formula; case; method; remark; result
Si vacancy (V_Si) near the interface of an a-SiO₂ film on a-InGaZnO₄; 1.8 Å into the a-SiO₂ from interface 1; DFT (r2SCAN); "one site in one model; one charge is only metastable; the defect moves or rebonds away from this site; includes a wider rearrangement of the stack; an unsure charge correction; the same calculation in HSE06 missed its lab check"; transition level above valence band of amorphous InGaZnO4 (-2/-3) 2.46 eV
O-site N with added H close to the a-Al₂O₃/a-InGaZnO₄ interface; 0.2 Å into the a-InGaZnO₄ from interface 1; hybrid DFT (HSE06); "one site in one model; a metastable level; the glass itself may hold the carrier; the passivant doesn't stay bonded at the defect; includes a wider rearrangement of the stack; this method missed its lab check"; "transition level above valence band of amorphous InGaZnO4 (+3/+2) 2.10 eV; transition level above valence band of amorphous InGaZnO4 (+2/+1) 2.10 eV"